Computed values

Crystal & Symmetry & Method & Result \\
\hline
RePt2 & P-3m1 & r²SCAN & modulus of elasticity in shear 111 GPa; elastic modulus 298 GPa \\
TaRh$_2$ & Pnma, No. 62 & r²SCAN & mass per unit volume 14.16 g/cm3; energy above the convex hull of competing phases 12 meV/atom; cohesive energy 6.90 eV atom⁻¹; N(E$_F$) 0.43 per eV per atom \\
Ba3BiO5 & C2 & r2SCAN+rVV10 & mass per unit volume 6.63 g/cm3; energy above the convex hull of competing phases 40 meV/atom; cohesive energy 4.96 eV atom⁻¹ \\
MgZn3Se4 & P-43m & r²SCAN & modulus of elasticity in shear 26 GPa; elastic modulus 67 GPa \\